Simulation summary

Within SevenNet-l3i5 (machine-learned potential), the Ti3Se4 (0001) surface (P63/m) (8.9 Å film) is found to have an E_surf of 0.67 J m⁻².
Within PBE, the NiPdSi2 (1 0 0) surface (Pmn21) (5.1 Å film) is found to have an E_surf of 1.40 J m⁻².